First-principles data

Q: What does r²SCAN give for tetragonal Fe3Tb2Si5 [P4/mnc]?
A: The cell volume per atom is 14.7 Å3/atom.

Q: What does r²SCAN give for tetragonal Ga3Pt4ScCa2 [P-4m2]?
A: The cell volume per atom is 19.2 Å3/atom.

Q: What does r²SCAN give for orthorhombic Ag3Ca2Ge [Fmmm]?
A: The cell volume per atom is 22.9 Å3/atom.

Q: What does r2SCAN+rVV10 give for Ag3VSe2S2 [Cmm2]?
A: The cell volume per atom is 26.9 Å3/atom.

Q: What does r²SCAN give for rhombohedral GaAu6Ba2Si2 [R-3m]?
A: The cell volume per atom is 25.1 Å3/atom.

Task: estimate the r²SCAN result for tetragonal Pd4RuTi5 [P4/mmm].
Answer: cell volume per atom 15.5 Å3/atom

Q: What does r²SCAN give for K3NpO4(OH)2·2H2O [P21/c]?
A: The cell volume per atom is 12.2 Å3/atom.

Task: estimate the r²SCAN result for orthorhombic Sn2BiNaS4 [Fmm2].
Answer: cell volume per atom 24.7 Å3/atom

Q: What does r2SCAN+rVV10 give for Ba4PdTeI2 [P2/m]?
A: The cell volume per atom is 41.8 Å3/atom.

Q: What does r2SCAN+rVV10 give for triclinic C20H18Cl4N8Pd2 [P-1]?
A: The cell volume per atom is 11.0 Å3/atom.

Task: estimate the r²SCAN result for orthorhombic ZrSc3 [Imm2].
Answer: cell volume per atom 24.3 Å3/atom

Q: What does r2SCAN+U give for trigonal FeMnLiF6 [P321]?
A: The cell volume per atom is 11.2 Å3/atom.

Task: estimate the r²SCAN result for tetragonal Co5NbSc2B2 [P4/mbm].
Answer: cell volume per atom 11.7 Å3/atom

Q: What does r2SCAN+rVV10 give for Cs2TiI4F2 [C2/m]?
A: The cell volume per atom is 35.6 Å3/atom.

Q: What does r²SCAN give for rhombohedral Mo3V4 [R-3m]?
A: The cell volume per atom is 14.2 Å3/atom.

Task: estimate the r2SCAN+rVV10 result for triclinic Sn2AcKCl8 [P-1].
Answer: cell volume per atom 31.7 Å3/atom

Task: estimate the r²SCAN result for LiPb2SbS4 [Imma].
Answer: cell volume per atom 23.4 Å3/atom

Q: What does r²SCAN give for orthorhombic Ir2Ti3Si3 [Cmcm]?
A: The cell volume per atom is 14.8 Å3/atom.

Q: What does r²SCAN give for cubic AuSrBa3 [Pm-3m]?
A: The cell volume per atom is 55.5 Å3/atom.

Q: What does r2SCAN+rVV10 give for trigonal Ca2SrTe3 [P-3m1]?
A: The cell volume per atom is 33.6 Å3/atom.

Q: What does r²SCAN give for tetragonal VNb2Sb [P42/mmc]?
A: The cell volume per atom is 17.5 Å3/atom.

Q: What does r²SCAN give for cubic MoTi3 [Fm-3m]?
A: The cell volume per atom is 16.5 Å3/atom.

Task: estimate the r2SCAN+U result for trigonal NpAlLaO6 [P-31c].
Answer: cell volume per atom 13.9 Å3/atom

Task: estimate the r²SCAN result for Sr2Rh12P7 [P-3].
Answer: cell volume per atom 14.7 Å3/atom